Computed values

CrVTe4 in C2/m, monoclinic by r²SCAN+rVV10 -> layer thickness d (between outermost atomic centres) 3.37 angstrom, interlayer spacing in the crystal 6.26 angstrom, shortest interlayer contact 3.75 angstrom
FeVSe2 in P2_1/c, monoclinic by r²SCAN+rVV10 -> layer thickness d (between outermost atomic centres) 4.03 angstrom, interlayer spacing in the crystal 6.61 angstrom, shortest interlayer contact 3.73 angstrom
Ti3TaSe8 in R-3m by r²SCAN+rVV10 -> layer thickness d (between outermost atomic centres) 3.12 angstrom, layer strain upon isolation from the bulk 0.0 %, interlayer spacing in the crystal 6.31 angstrom, shortest interlayer contact 3.78 angstrom
C2H6Ag2N12 in C2/c, monoclinic by r²SCAN+rVV10 -> layer thickness d (between outermost atomic centres) 8.52 angstrom, interlayer spacing in the crystal 9.05 angstrom, shortest interlayer contact 2.28 angstrom
Sb2OS2 in P-1, triclinic by r²SCAN+rVV10 -> layer thickness d (between outermost atomic centres) 3.33 angstrom, interlayer spacing in the crystal 5.36 angstrom, shortest interlayer contact 3.56 angstrom
Ga2S3 in Cmc2_1, orthorhombic by r²SCAN+rVV10 -> layer thickness d (between outermost atomic centres) 6.79 angstrom, interlayer spacing in the crystal 9.29 angstrom, shortest interlayer contact 3.74 angstrom
As2O3 in C2, monoclinic by r²SCAN+rVV10 -> layer thickness d (between outermost atomic centres) 1.63 angstrom, interlayer spacing in the crystal 4.40 angstrom, shortest interlayer contact 3.07 angstrom
AuSbS2 in P-1, triclinic by r²SCAN+rVV10 -> layer thickness d (between outermost atomic centres) 2.06 angstrom, interlayer spacing in the crystal 4.29 angstrom, shortest interlayer contact 3.21 angstrom
MgCd2Br6 in C2/m, monoclinic by r²SCAN+rVV10 -> layer thickness d (between outermost atomic centres) 3.17 angstrom, layer strain upon isolation from the bulk 0.0 %, interlayer spacing in the crystal 6.30 angstrom, shortest interlayer contact 3.87 angstrom
Mo3SCl7 in P3m1 by r²SCAN+U+rVV10 -> layer thickness d (between outermost atomic centres) 2.89 angstrom, layer strain upon isolation from the bulk 0.0 %, interlayer spacing in the crystal 5.82 angstrom, shortest interlayer contact 3.59 angstrom
TaHSeS in R3m, rhombohedral by r²SCAN+rVV10 -> layer thickness d (between outermost atomic centres) 3.37 angstrom, layer strain upon isolation from the bulk 0.0 %, interlayer spacing in the crystal 6.53 angstrom, shortest interlayer contact 3.71 angstrom
InS in R3m, rhombohedral by r²SCAN+rVV10 -> layer thickness d (between outermost atomic centres) 5.15 angstrom, layer strain upon isolation from the bulk -0.3 %, interlayer spacing in the crystal 8.12 angstrom, shortest interlayer contact 3.73 angstrom
ZrTaS4 in C2/m, monoclinic by r²SCAN+rVV10 -> layer thickness d (between outermost atomic centres) 3.00 angstrom, layer strain upon isolation from the bulk 0.0 %, interlayer spacing in the crystal 5.90 angstrom, shortest interlayer contact 3.51 angstrom
UP2O6F2 in P-3m1 by r²SCAN+rVV10 -> layer thickness d (between outermost atomic centres) 6.42 angstrom, interlayer spacing in the crystal 5.16 angstrom, shortest interlayer contact 2.99 angstrom
Ca5O4(OH)2 in P-3m1, trigonal by r²SCAN+rVV10 -> layer thickness d (between outermost atomic centres) 15.28 angstrom, layer strain upon isolation from the bulk 0.2 %, interlayer spacing in the crystal 16.14 angstrom, shortest interlayer contact 2.14 angstrom
ZrSe2S in P2_1/m, monoclinic by r²SCAN+rVV10 -> layer thickness d (between outermost atomic centres) 6.44 angstrom, layer strain upon isolation from the bulk 0.0 %, interlayer spacing in the crystal 9.44 angstrom, shortest interlayer contact 3.77 angstrom